| compound | case | method | remark | result |
|---|---|---|---|---|
| product complex of the gas-phase reaction RuCp2 + Si(CH3)(OSiH3)3 → Ru(CH3)Cp + Si(OSiH3)3(cyclo[CHCHCHCHCH]) | singlet; second reactant: a molecular model of a methyl; surface modeled: a low-k organosilicate | PW6B95-D3(BJ)//ωB97X-D3(BJ) | not checked against measurements | H(298 K) − ΣH(free reactants, 298 K) 207.5 kJ/mol |
| AlN(0001) (top-layer Al sites: 75% Al-NH2, 25% Al-NH3) | etch step *Al + *NH2 + HF(g) + H2O(g) → *Al-F + H2O(g) + NH3(g) (HF turning NH2 into NH3, with H2O as the proton's relay), cell area 1.00 nm² | transition-state theory on RPBE//r2SCAN+rVV10 | not checked against measurements; the polar slab has an unscreened field | log10 of the rate constant of crossing the barrier in s⁻¹ (from an intermediate, 25 °C) -20.7; log10 of the rate constant of crossing the barrier in s⁻¹ (from an intermediate, 250 °C) -6.4; log10 of the rate constant of crossing the barrier in s⁻¹ (from an intermediate, 600 °C) 1.1 |
| amorphous Cu65P35 | melt-quenched | PBEsol | a learned potential made the glass | density (ρ) 6.36 g/cm³ |
| MoI2 on the (110) surface of molybdenum precovered with 10.7 nitrogen atoms per nm² | supercell area of 1.12 nm² | rev-vdW-DF2 | the surface itself rearranges; the layer has a lower arrangement that the search missed | q_Bader(ads) 0.86 e; adsorbate-induced work function change -0.16 eV; top harmonic vibrational frequency of the adsorbed species 308 1/cm |
| the reaction Al(CH3)Cl2* → AlCl2* + CH3* on Al-terminated Al3Ti(110) | - | optB88-vdW//rev-vdW-DF2 | this method puts whole depositions too far uphill | energy of reaction with all species adsorbed separately 0.38 eV |
| HfO2(-111) (monoclinic, clean surface) | one impact of a neutral 25 eV He atom, incident along the normal, aimed at a point 0.1 Å from the highest Hf atom, on a line that passes 1.69 Å from O at the top and 0.10 Å from Hf 0.9 Å below the top, slab at 0 K, depths below the host's highest atom, negative above it | r2SCAN molecular dynamics | one trajectory, not a mean | potential energy change at 0.4 fs 0.00 eV; potential energy change at 2.2 fs 0.03 eV; potential energy change at 4.1 fs 0.21 eV; potential energy change at 6 fs 1.60 eV; potential energy change at 8.9 fs 24.47 eV; potential energy change at 11.4 fs 2.21 eV |
| attack by OH⁻(aq) on the SiON model cluster Si(OSiH3)2(NH2)-NHSiH3 with rupture of the Si–N bond | associative pathway, 3 additional explicit waters, etchant concentration 1 mol/L | LC-ωPBE-D3(BJ)/SMD//B3LYP-D4 | this method missed its lab check | Gibbs free energy change from the separated reactants to the product complex at 25 °C -10.9 kJ/mol |
| beta-silicon nitride | S_{N} center, charge -2, spin 1/2, on the N site with 3 Si at a mean 1.74 Å, about C1 symmetry, nucleus: Si with 3 N at 1.80 to 1.87 Å, 1 S at 2.22 Å and 1 Si at 2.44 Å, 2.87 Å from the atom with the most spin | HSE06 | this charge is never the stable one; the isotropic part lacks core polarization | weakest principal silicon-29 hyperfine coupling -61.2 MHz; ²⁹Si principal hyperfine coupling constant (intermediate in magnitude) -63.3 MHz; largest-magnitude principal component of A(²⁹Si) -92.3 MHz |
| amorphous mixed oxide of indium, gallium and zinc in the atomic proportions 4:2:3 | O atom (bonded to 2 In and 2 Zn at 2.05 to 2.14 Å), defect-free, melt-quenched sample 3 | LAK on r2SCAN geometries | such values missed their lab check; a learned potential made the glass | oxygen-17 quadrupolar coupling C_Q 1.49 MHz |
| amorphous WO3 surface bearing 4.1 OH groups per square nanometer, a model of the native oxide on W metal | reaction RuO4 → RuO4 (which only trades O with the surface, and is left with no bond to it), 1.46 nm² surface unit cell, gas-phase pressure of 10 Pa | transition-state theory on r2SCAN+rVV10 | this method missed its lab check on sticking probabilities; a product has no bond to the surface, and might desorb; one patch of a glass that a learned potential made; the saddle covers only part of the step; the saddle may be that of another motion | log10 of the reverse rate constant in s⁻¹ at 250 °C 1.3 |
| Ir(111) slab, initially bare, with F surface coverage of 5.2 atoms per square nanometre | removal of one surface atom as IrF4(g), 0.76 nm² supercell | r2SCAN+rVV10 | not checked against measurements; an upper bound | energy cost of removal at the easiest site found, with any ligands abstracted from the surface 5.75 eV |
| gas-phase dissociative ionization e⁻ + GaF3(SMe2) → GaF3 + Me2S⁺ + 2 e⁻ | - | r2SCAN-D4//ωB97X-D3(BJ) | not checked against measurements | thermochemical reaction threshold ΔE(0 K) 9.81 eV |